{"formula": "a-In–Ga–Zn–O with cation ratio In:Ga:Zn = 3:1:1", "case": "O atom (bonded to 2 In, 1 Ga and 1 Zn; 3.94 Å from the defect) at an O vacancy with one H 2.2 Å away (charge -1; as H on metal; the missing O was bonded to 4 In; the metals nearest to the vacant site are In at 1.8 Å, In at 2.0 Å, In at 2.4 Å, In at 2.6 Å and In at 3.7 Å)", "xc": "r2SCAN meta-GGA", "remark": "not checked against measurements; a learned potential made the glass; it may ionize in a larger cell; metals trap two of the electrons, and in HSE06 such forms are almost never as stable as charge +1; without the cell's charged background, about 0.2 eV higher per unit of positive charge; with the core hole its sign may differ", "initial-state ΔBE(O 1s) vs. the O mean in the defect-free film [eV]": -0.27, "O 1s binding energy shift without final-state effects, relative to the same atom in the absence of the defect [eV]": -0.11}
{"formula": "amorphous Ga-Zn-O with Ga:Zn = 5:1", "case": "O atom (bonded to 3 Ga; 3.03 Å from the defect) at an O vacancy (charge +2; the missing O was bonded to 3 Ga; nearest metals Ga at 2.0 Å, Ga at 2.1 Å, Ga at 2.7 Å, Ga at 2.9 Å and Ga at 3.3 Å)", "xc": "r2SCAN meta-GGA", "remark": "not checked against measurements; a learned potential made the glass; includes a lasting rearrangement of the glass; without the cell's charged background, about 0.2 eV higher per unit of positive charge; with the core hole its sign may differ", "initial-state ΔBE(O 1s) vs. the O mean in the defect-free film [eV]": -0.01, "O 1s binding energy shift without final-state effects, relative to the same atom in the absence of the defect [eV]": -0.25}
{"formula": "a-In–Ga–Zn–O with cation ratio In:Ga:Zn = 1:3:2", "case": "O atom (bonded to 3 Ga and 1 Zn; 2.67 Å from the defect) at interstitial H (charge +1; as a hydroxyl; nearest metals Ga at 2.3 Å, Ga at 2.4 Å, Zn at 2.5 Å, Zn at 2.9 Å and Ga at 3.1 Å)", "xc": "r2SCAN meta-GGA", "remark": "not checked against measurements; a learned potential made the glass; includes a lasting rearrangement of the glass; without the cell's charged background, about 0.2 eV higher per unit of positive charge; with the core hole its sign may differ", "initial-state ΔBE(O 1s) vs. the O mean in the defect-free film [eV]": 0.17, "O 1s binding energy shift without final-state effects, relative to the same atom in the absence of the defect [eV]": -0.10}
{"formula": "a-In–Ga–Zn–O with cation ratio In:Ga:Zn = 1:2:1", "case": "O atom (bonded to 1 In and 2 Ga; 3.27 Å from the defect) at an O vacancy with one H 3.9 Å away (charge -1; as H on metal; the missing O was bonded to 2 Ga and 1 Zn; the metals nearest to the vacant site are Ga at 1.3 Å, Ga at 2.1 Å, In at 2.1 Å, Ga at 3.3 Å and Ga at 3.4 Å)", "xc": "r2SCAN meta-GGA", "remark": "not checked against measurements; a learned potential made the glass; metals trap two of the electrons, and in HSE06 such forms are almost never as stable as charge +1; without the cell's charged background, about 0.2 eV higher per unit of positive charge; with the core hole its sign may differ", "initial-state ΔBE(O 1s) vs. the O mean in the defect-free film [eV]": -0.37, "O 1s binding energy shift without final-state effects, relative to the same atom in the absence of the defect [eV]": -0.35}
{"formula": "a-In–Ga–Zn–O with cation ratio In:Ga:Zn = 1:4:1", "case": "O atom (bonded to 1 In and 2 Ga; 2.53 Å from the defect) at an O vacancy holding one H (charge +1; as H on metal; the missing O was bonded to 3 Ga; nearest metals Ga at 1.7 Å, Ga at 1.9 Å, Ga at 2.4 Å, Ga at 3.6 Å and Ga at 3.8 Å)", "xc": "r2SCAN meta-GGA", "remark": "not checked against measurements; a learned potential made the glass; without the cell's charged background, about 0.2 eV higher per unit of positive charge; with the core hole its sign may differ", "initial-state ΔBE(O 1s) vs. the O mean in the defect-free film [eV]": 0.19, "O 1s binding energy shift without final-state effects, relative to the same atom in the absence of the defect [eV]": 0.48}
{"formula": "amorphous In-Ga-Zn oxide (In:Ga:Zn = 2:1:3)", "case": "O atom (bonded to 2 In and 1 Zn; 3.86 Å from the defect) at interstitial H (charge +1; as a hydroxyl; nearest metals Zn at 2.2 Å, Zn at 2.4 Å, Zn at 2.4 Å, Zn at 2.5 Å and Zn at 3.2 Å)", "xc": "r2SCAN meta-GGA", "remark": "not checked against measurements; a learned potential made the glass; includes a lasting rearrangement of the glass; without the cell's charged background, about 0.2 eV higher per unit of positive charge; with the core hole its sign may differ", "initial-state ΔBE(O 1s) vs. the O mean in the defect-free film [eV]": 0.06, "O 1s binding energy shift without final-state effects, relative to the same atom in the absence of the defect [eV]": 0.09}
{"formula": "amorphous Ga-Zn oxide (Ga:Zn = 1:1)", "case": "O atom (bonded to 2 Ga and 1 Zn; 2.68 Å from the defect) at interstitial H (charge -1; as H on metal; nearest metals Ga at 1.6 Å, Ga at 2.5 Å, Zn at 2.7 Å, Ga at 2.8 Å and Zn at 3.0 Å)", "xc": "r2SCAN meta-GGA", "remark": "not checked against measurements; a learned potential made the glass; usually not the lowest form at this charge; includes a lasting rearrangement of the glass; without the cell's charged background, about 0.2 eV higher per unit of positive charge; with the core hole its sign may differ", "initial-state ΔBE(O 1s) vs. the O mean in the defect-free film [eV]": -0.35, "O 1s binding energy shift without final-state effects, relative to the same atom in the absence of the defect [eV]": 0.05}
{"formula": "amorphous In-Zn-O with In:Zn = 2:1", "case": "O atom (neighbours In at 2.06 Å (which has 5 O), In at 2.09 Å (5 O), In at 2.13 Å (5 O)), quenched sample no. 8, free of defects", "xc": "r2SCAN meta-GGA", "remark": "not checked against measurements; a learned potential made the glass", "initial-state ΔBE(O 1s) vs. the O mean in the defect-free film [eV]": -0.13}
{"formula": "a-In–Ga–Zn–O with cation ratio In:Ga:Zn = 1:3:6", "case": "O atom (bonded to 2 Ga and 2 Zn; 3.68 Å from the defect) at interstitial H (charge +1; as a hydroxyl; nearest metals Zn at 2.3 Å, Zn at 2.4 Å, Ga at 2.5 Å, Zn at 2.6 Å and Ga at 2.7 Å)", "xc": "r2SCAN meta-GGA", "remark": "not checked against measurements; a learned potential made the glass; without the cell's charged background, about 0.2 eV higher per unit of positive charge; with the core hole its sign may differ", "initial-state ΔBE(O 1s) vs. the O mean in the defect-free film [eV]": 0.64, "O 1s binding energy shift without final-state effects, relative to the same atom in the absence of the defect [eV]": 0.29}
{"formula": "a-In–Ga–Zn–O with cation ratio In:Ga:Zn = 2:3:1", "case": "O atom (bonded to 1 In and 2 Ga; 2.88 Å from the defect) at an O vacancy (charge +2; the missing O was bonded to 1 In, 1 Ga and 1 Zn; nearest metals Zn at 1.7 Å, Ga at 1.9 Å, In at 2.3 Å, Ga at 3.5 Å and Ga at 3.8 Å)", "xc": "r2SCAN meta-GGA", "remark": "not checked against measurements; a learned potential made the glass; without the cell's charged background, about 0.2 eV higher per unit of positive charge; with the core hole its sign may differ", "initial-state ΔBE(O 1s) vs. the O mean in the defect-free film [eV]": -0.18, "O 1s binding energy shift without final-state effects, relative to the same atom in the absence of the defect [eV]": -0.04}
{"formula": "amorphous In-Zn-O with In:Zn = 5:1", "case": "O atom (bonded to 2 In and 1 Zn; 3.15 Å from the defect) at an O vacancy holding one H (charge +1; as H on metal; the missing O was bonded to 4 In; nearest metals In at 2.0 Å, In at 2.4 Å, In at 2.4 Å, In at 2.9 Å and In at 3.4 Å)", "xc": "r2SCAN meta-GGA", "remark": "not checked against measurements; a learned potential made the glass; without the cell's charged background, about 0.2 eV higher per unit of positive charge; with the core hole its sign may differ", "initial-state ΔBE(O 1s) vs. the O mean in the defect-free film [eV]": 0.13, "O 1s binding energy shift without final-state effects, relative to the same atom in the absence of the defect [eV]": -0.05}
{"formula": "a-In–Ga–Zn–O with cation ratio In:Ga:Zn = 4:1:1", "case": "O atom (bonded to 3 In and 1 Zn; 3.04 Å from the defect) at an O vacancy (charge +2; the missing O was bonded to 2 In and 1 Zn; nearest metals Zn at 1.9 Å, In at 1.9 Å, In at 2.3 Å, In at 3.1 Å and In at 3.2 Å)", "xc": "r2SCAN meta-GGA", "remark": "not checked against measurements; a learned potential made the glass; without the cell's charged background, about 0.2 eV higher per unit of positive charge; with the core hole its sign may differ", "initial-state ΔBE(O 1s) vs. the O mean in the defect-free film [eV]": 0.76, "O 1s binding energy shift without final-state effects, relative to the same atom in the absence of the defect [eV]": -0.17}
{"formula": "amorphous In-Ga-O with In:Ga = 1:5", "case": "O atom (bonded to 2 Ga; to 3 Ga without the defect; 1.63 Å from the defect) at an O vacancy (charge +2; the missing O was bonded to 3 Ga; nearest metals Ga at 1.8 Å, Ga at 2.0 Å, Ga at 2.3 Å, Ga at 2.5 Å and Ga at 3.2 Å)", "xc": "r2SCAN meta-GGA", "remark": "not checked against measurements; a learned potential made the glass; includes a lasting rearrangement of the glass; without the cell's charged background, about 0.2 eV higher per unit of positive charge; with the core hole its sign may differ", "initial-state ΔBE(O 1s) vs. the O mean in the defect-free film [eV]": -0.39, "O 1s binding energy shift without final-state effects, relative to the same atom in the absence of the defect [eV]": 0.33}
{"formula": "amorphous Ga-Zn oxide (Ga:Zn = 1:5)", "case": "O atom (bonded to 4 Zn; 2.86 Å from the defect) at interstitial H (charge -1; as H on metal; nearest metals Zn at 1.6 Å, Zn at 1.7 Å, Zn at 2.8 Å, Zn at 3.1 Å and Zn at 3.2 Å)", "xc": "r2SCAN meta-GGA", "remark": "not checked against measurements; a learned potential made the glass; usually not the lowest form at this charge; includes a lasting rearrangement of the glass; without the cell's charged background, about 0.2 eV higher per unit of positive charge; with the core hole its sign may differ", "initial-state ΔBE(O 1s) vs. the O mean in the defect-free film [eV]": 0.15, "O 1s binding energy shift without final-state effects, relative to the same atom in the absence of the defect [eV]": -0.04}
{"formula": "amorphous In-Ga oxide (In:Ga = 1:1)", "case": "O atom (bonded to 1 In and 2 Ga; 2.86 Å from the defect) at an O vacancy holding one H (charge +1; as H on metal; the missing O was bonded to 3 In and 1 Ga; nearest metals Ga at 1.9 Å, In at 2.3 Å, In at 2.6 Å, In at 2.7 Å and Ga at 3.6 Å)", "xc": "r2SCAN meta-GGA", "remark": "not checked against measurements; a learned potential made the glass; without the cell's charged background, about 0.2 eV higher per unit of positive charge; with the core hole its sign may differ", "initial-state ΔBE(O 1s) vs. the O mean in the defect-free film [eV]": 0.74, "O 1s binding energy shift without final-state effects, relative to the same atom in the absence of the defect [eV]": 0.09}
{"formula": "amorphous In-Zn-O with In:Zn = 1:5", "case": "O atom (neighbours Zn at 1.97 Å (which has 4 O), In at 2.06 Å (4 O), In at 2.10 Å (5 O); 2.43 Å from the defect) at an O vacancy holding one H (charge +1; as H on metal; the missing O was bonded to 2 In and 2 Zn; nearest metals Zn at 1.9 Å, In at 2.2 Å, In at 2.4 Å, Zn at 2.7 Å and Zn at 3.6 Å)", "xc": "r2SCAN meta-GGA", "remark": "not checked against measurements; a learned potential made the glass; without the cell's charged background, about 0.2 eV higher per unit of positive charge; with the core hole its sign may differ", "initial-state ΔBE(O 1s) vs. the O mean in the defect-free film [eV]": 0.38, "O 1s binding energy shift without final-state effects, relative to the same atom in the absence of the defect [eV]": 0.31}
{"formula": "amorphous In-Zn oxide (In:Zn = 1:1)", "case": "O atom (bonded to 3 In and 1 Zn; 3.36 Å from the defect) at an O vacancy (charge 0; the missing O was bonded to 3 In; nearest metals In at 2.0 Å, In at 2.3 Å, In at 2.6 Å, Zn at 3.2 Å and Zn at 3.3 Å)", "xc": "r2SCAN meta-GGA", "remark": "not checked against measurements; a learned potential made the glass; it may ionize in a larger cell; with the core hole its sign may differ", "initial-state ΔBE(O 1s) vs. the O mean in the defect-free film [eV]": 0.15, "O 1s binding energy shift without final-state effects, relative to the same atom in the absence of the defect [eV]": 0.05}
{"formula": "amorphous In-Zn-O with In:Zn = 1:3", "case": "O atom (bonded to 4 Zn; 3.55 Å from the defect) at an O vacancy (charge +2; the missing O was bonded to 1 In and 3 Zn; nearest metals Zn at 2.3 Å, Zn at 2.3 Å, Zn at 2.5 Å, In at 2.5 Å and Zn at 3.1 Å)", "xc": "r2SCAN meta-GGA", "remark": "not checked against measurements; a learned potential made the glass; includes a lasting rearrangement of the glass; without the cell's charged background, about 0.2 eV higher per unit of positive charge; with the core hole its sign may differ", "initial-state ΔBE(O 1s) vs. the O mean in the defect-free film [eV]": 0.40, "O 1s binding energy shift without final-state effects, relative to the same atom in the absence of the defect [eV]": 0.19}
{"formula": "amorphous In-Ga-O with In:Ga = 2:1", "case": "O atom (bonded to 2 In and 1 Ga; 3.58 Å from the defect) at an O vacancy with one H 4.4 Å away (charge +1; as H on metal; the missing O was bonded to 1 In and 2 Ga; the metals nearest to the vacant site are Ga at 2.1 Å, Ga at 2.5 Å, In at 2.7 Å, In at 3.1 Å and Ga at 3.2 Å)", "xc": "r2SCAN meta-GGA", "remark": "not checked against measurements; a learned potential made the glass; without the cell's charged background, about 0.2 eV higher per unit of positive charge; with the core hole its sign may differ", "initial-state ΔBE(O 1s) vs. the O mean in the defect-free film [eV]": -0.45, "O 1s binding energy shift without final-state effects, relative to the same atom in the absence of the defect [eV]": 0.06}
{"formula": "amorphous Ga2O3", "case": "O atom (bonded to 3 Ga; 3.64 Å from the defect) at an O vacancy (charge +2; the missing O was bonded to 3 Ga; nearest metals Ga at 2.1 Å, Ga at 2.1 Å, Ga at 2.2 Å, Ga at 3.1 Å and Ga at 3.1 Å)", "xc": "r2SCAN meta-GGA", "remark": "not checked against measurements; a learned potential made the glass; without the cell's charged background, about 0.2 eV higher per unit of positive charge; with the core hole its sign may differ", "initial-state ΔBE(O 1s) vs. the O mean in the defect-free film [eV]": -0.77, "O 1s binding energy shift without final-state effects, relative to the same atom in the absence of the defect [eV]": -0.04}
{"formula": "amorphous In2O3", "case": "O atom (bonded to 3 In; 3.61 Å from the defect) at an O vacancy with one H 2.5 Å away (charge -1; as H on metal; the missing O was bonded to 3 In; the metals nearest to the vacant site are In at 1.7 Å, In at 2.0 Å, In at 2.5 Å, In at 3.3 Å and In at 4.0 Å)", "xc": "r2SCAN meta-GGA", "remark": "not checked against measurements; a learned potential made the glass; it may ionize in a larger cell; metals trap two of the electrons, and in HSE06 such forms are almost never as stable as charge +1; without the cell's charged background, about 0.2 eV higher per unit of positive charge; with the core hole its sign may differ", "initial-state ΔBE(O 1s) vs. the O mean in the defect-free film [eV]": -0.24, "O 1s binding energy shift without final-state effects, relative to the same atom in the absence of the defect [eV]": -0.19}
{"formula": "amorphous Ga-Zn-O with Ga:Zn = 2:1", "case": "O atom (bonded to 2 Ga and 2 Zn; 2.73 Å from the defect) at an O vacancy holding one H (charge +1; as H on metal; the missing O was bonded to 2 Ga and 1 Zn; nearest metals Ga at 1.6 Å, Zn at 1.9 Å, Ga at 2.1 Å, Zn at 3.4 Å and Zn at 3.7 Å)", "xc": "r2SCAN meta-GGA", "remark": "not checked against measurements; a learned potential made the glass; without the cell's charged background, about 0.2 eV higher per unit of positive charge; with the core hole its sign may differ", "initial-state ΔBE(O 1s) vs. the O mean in the defect-free film [eV]": 0.06, "O 1s binding energy shift without final-state effects, relative to the same atom in the absence of the defect [eV]": -0.27}
{"formula": "amorphous In-Ga-Zn oxide (In:Ga:Zn = 2:1:1)", "case": "O atom (bonded to 3 In and 1 Zn; 2.94 Å from the defect) at an O vacancy with one H 2.6 Å away (charge -1; as H on metal; the missing O was bonded to 1 In, 1 Ga and 2 Zn; the metals nearest to the vacant site are Ga at 1.6 Å, In at 1.7 Å, Zn at 2.2 Å, Zn at 2.3 Å and Zn at 3.6 Å)", "xc": "r2SCAN meta-GGA", "remark": "not checked against measurements; a learned potential made the glass; metals trap two of the electrons, and in HSE06 such forms are almost never as stable as charge +1; without the cell's charged background, about 0.2 eV higher per unit of positive charge; with the core hole its sign may differ", "initial-state ΔBE(O 1s) vs. the O mean in the defect-free film [eV]": -0.14, "O 1s binding energy shift without final-state effects, relative to the same atom in the absence of the defect [eV]": -0.23}
{"formula": "amorphous In-Ga-Zn oxide (In:Ga:Zn = 1:1:2)", "case": "O atom (bonded to 1 Ga and 2 Zn; 3.77 Å from the defect) at an O vacancy holding one H (charge -1; as H on metal; the missing O was bonded to 1 In, 1 Ga and 2 Zn; nearest metals In at 1.7 Å, Zn at 2.1 Å, Zn at 2.2 Å, Ga at 2.6 Å and Ga at 3.5 Å)", "xc": "r2SCAN meta-GGA", "remark": "not checked against measurements; a learned potential made the glass; metals trap two of the electrons, and in HSE06 such forms are almost never as stable as charge +1; without the cell's charged background, about 0.2 eV higher per unit of positive charge; with the core hole its sign may differ", "initial-state ΔBE(O 1s) vs. the O mean in the defect-free film [eV]": 0.23, "O 1s binding energy shift without final-state effects, relative to the same atom in the absence of the defect [eV]": 0.30}